paraelectric barium aluminum oxide by r²SCAN+rVV10 => magnetic moment 0.00 μ_B/atom
BaZrTeO6 (P-31c) by DFT (r2SCAN) => magnetic moment 0.00 μ_B/atom
hexagonal Zr5Al3C (#193) by DFT (r2SCAN) => magnetic moment 0.00 μ_B/atom
trigonal InGeTe3 (#162) by hybrid DFT (HSE06) => magnetic moment 0.00 μ_B/atom
triclinic LiMoS2 (#2) by DFT (r2SCAN) => magnetic moment 0.00 μ_B/atom
hcp scandium (#194) by rev-vdW-DF2 => magnetic moment 0.00 μ_B/atom
tetragonal Cu2TeBr (#99) by DFT (r2SCAN) => magnetic moment 0.00 μ_B/atom
AsTeSe (C2/m) by r²SCAN+rVV10 => magnetic moment 0.00 μ_B/atom
tetragonal W2AlSi3 (#99) by DFT (PBEsol) => magnetic moment 0.00 μ_B/atom
orthorhombic PbIn2O5 (#62) by DFT (r2SCAN) => magnetic moment 0.00 μ_B/atom
rhombohedral Er2Fe3Ga (#166) by DFT (r2SCAN) (remark: 4f moments left out) => magnetic moment 0.00 μ_B/atom
TiZn4 (Imma) by DFT (r2SCAN) => magnetic moment 0.00 μ_B/atom
rhombohedral CuGePS (#160) by DFT (r2SCAN) => magnetic moment 0.00 μ_B/atom
orthorhombic LaPtIn4 (#63) by DFT (r2SCAN) => magnetic moment 0.00 μ_B/atom
orthorhombic SrGa2Se2S2 (#70) by r²SCAN+rVV10 => magnetic moment 0.00 μ_B/atom
orthorhombic barium bromate (Ba(BrO3)2) (#43) by r²SCANh => magnetic moment 0.00 μ_B/atom
orthorhombic InAl2N3 (#36) by HSE06+D3 => magnetic moment 0.00 μ_B/atom
rhombohedral AlGeTe (#166) by r²SCAN+D4 => magnetic moment 0.00 μ_B/atom
orthorhombic AgPtAsS2 (#36) by r²SCAN+rVV10 => magnetic moment 0.00 μ_B/atom
trigonal LiSc3Ru2 (#164) by DFT (r2SCAN) => magnetic moment 0.00 μ_B/atom
tetragonal Mn4Co3 (#139) by DFT (r2SCAN) => magnetic moment 0.00 μ_B/atom
BiGeTe3 (P-31m) by r²SCAN+D4 => magnetic moment 0.00 μ_B/atom
AgCdGaTe3 (Cm) by DFT (r2SCAN) => magnetic moment 0.00 μ_B/atom
orthorhombic V4C3 (#65) by DFT (r2SCAN) => magnetic moment 0.00 μ_B/atom